Computed values

compound; case; functional; result
first transition state in the aqueous cleavage of the Si-N bond of Si(NHSiH3)(NH2)2-NHSiH3 (a cluster model of silicon nitride) by HF with H3O⁺; "3 further explicit waters, etchant at 1 mol/L, its parts already together, associative path; at this point: Si-F forms"; ωB97M-V/SMD//B3LYP-D4; "bond order (Wiberg) of the Si–N linkage to the departing fragment 0.83; IAO charge on the central Si atom 1.78 e; q_IAO(leaving N) -1.19 e; Wiberg bond order (WBO) of the forming silicon–fluorine bond 0.11"
the sixth transition state in the aqueous cleavage of the Si-N bond of Si(NH2)2F-NHSiH3 (a cluster model of silicon nitride) by acid hydrolysis with H3O⁺; "6 further explicit waters, etchant at 1 mol/L, associative path; at this point: 2 H transfers"; ωB97M-V/SMD//B3LYP-D4; "bond order (Wiberg) of the Si–N linkage to the departing fragment 0.59; IAO charge on the central Si atom 1.80 e; q_IAO(leaving N) -1.12 e"
the sixth intermediate in the aqueous cleavage of the Si-N bond of Si(NH2)3-NHSi(OH)3 (a cluster model of silicon nitride) by water (helped by H3PO4); "3 further explicit waters, etchant at 1 mol/L, associative path; at this point: adduct"; ωB97M-V/SMD//B3LYP-D4; "bond order (Wiberg) of the Si–N linkage to the departing fragment 0.83; IAO charge on the central Si atom 1.77 e; q_IAO(leaving N) -1.20 e; Wiberg bond index of the newly formed Si–O bond 0.76"
third transition state in the aqueous cleavage of the Si-N bond of SiF3-NHSiH3 (a cluster model of silicon nitride) by HF2⁻ with NH4⁺; "3 further explicit waters, etchant at 1 mol/L, its parts already together, associative path; at this point: Si-F forms"; ωB97M-V/SMD//B3LYP-D4; "bond order (Wiberg) of the Si–N linkage to the departing fragment 0.54; IAO charge on the central Si atom 2.03 e; q_IAO(leaving N) -0.98 e; Wiberg bond order (WBO) of the forming silicon–fluorine bond 0.06"
first intermediate in the aqueous cleavage of the Si-N bond of Si(NHSiH3)2(OH)-NHSiH3 (a cluster model of silicon nitride) by NH2OH (by its O); "3 further explicit waters, etchant at 1 mol/L, associative path; at this point: adduct"; ωB97M-V/SMD//B3LYP-D4; "bond order (Wiberg) of the Si–N linkage to the departing fragment 0.70; IAO charge on the central Si atom 1.74 e; q_IAO(leaving N) -1.18 e"
fourth transition state in the aqueous cleavage of the Si-N bond of Si(OH)2F-NHSiH3 (a cluster model of silicon nitride) by water; "3 further explicit waters, in pure water, associative path; at this point: Si-N breaks"; ωB97M-V/SMD//B3LYP-D4; "bond order (Wiberg) of the Si–N linkage to the departing fragment 0.21; IAO charge on the central Si atom 1.93 e; q_IAO(leaving N) -0.97 e"
second transition state in the aqueous cleavage of the Si-N bond of Si(NH2)3-N(SiH3)2 (a cluster model of silicon nitride) by HO2⁻ (keeping its O-O bond); "3 further explicit waters, etchant at 1 mol/L, associative path; at this point: Si-N breaks and H transfer"; ωB97M-V/SMD//B3LYP-D4; "bond order (Wiberg) of the Si–N linkage to the departing fragment 0.23; IAO charge on the central Si atom 1.71 e; q_IAO(leaving N) -1.33 e"
third intermediate in the aqueous cleavage of the Si-N bond of Si(NH2)-NH at a corner of the cage Si4(NH)6, whose other corners bear H (a cluster model of silicon nitride) by F⁻; "3 further explicit waters, etchant at 1 mol/L, associative path; at this point: adduct"; ωB97M-V/SMD//B3LYP-D4; "bond order (Wiberg) of the Si–N linkage to the departing fragment 0.37; IAO charge on the central Si atom 1.75 e; q_IAO(leaving N) -0.97 e; Wiberg bond index of the newly formed Si–F bond 0.48"
third transition state in the aqueous cleavage of the Si-N bond of Si(NH2)3-NHSi(CH3)3 (a cluster model of SiCN) by acid hydrolysis with H3O⁺; "3 further explicit waters, etchant at 1 mol/L, associative path; at this point: 2 H transfers"; ωB97M-V/SMD//B3LYP-D4; "bond order (Wiberg) of the Si–N linkage to the departing fragment 0.78; IAO charge on the central Si atom 1.72 e; q_IAO(leaving N) -1.16 e"
third transition state in the aqueous cleavage of the Si-N bond of Si(NH2)3-NH2 (a cluster model of silicon nitride) by water (helped by H2PO4⁻); "3 further explicit waters, etchant at 1 mol/L, associative path; at this point: Si-O forms"; ωB97M-V/SMD//B3LYP-D4; "bond order (Wiberg) of the Si–N linkage to the departing fragment 0.45; IAO charge on the central Si atom 1.71 e; q_IAO(leaving N) -0.76 e; Wiberg bond order (WBO) of the forming silicon–oxygen bond 0.23"
first intermediate in the aqueous cleavage of the Si-N bond of Si(NH2)2F-NHSiH3 (a cluster model of silicon nitride) by OH⁻ with N(CH3)4⁺; "3 further explicit waters, etchant at 1 mol/L, its parts already together, associative path; at this point: adduct"; ωB97M-V/SMD//B3LYP-D4; "bond order (Wiberg) of the Si–N linkage to the departing fragment 0.72; IAO charge on the central Si atom 1.78 e; q_IAO(leaving N) -1.18 e; Wiberg bond index of the newly formed Si–O bond 0.54"
fourth transition state in the aqueous cleavage of the Si-N bond of SiF3-NH2 (a cluster model of silicon nitride) by F⁻; "3 further explicit waters, etchant at 1 mol/L, associative path; at this point: Si-N breaks"; ωB97M-V/SMD//B3LYP-D4; "bond order (Wiberg) of the Si–N linkage to the departing fragment 0.06; IAO charge on the central Si atom 2.03 e; q_IAO(leaving N) -0.87 e"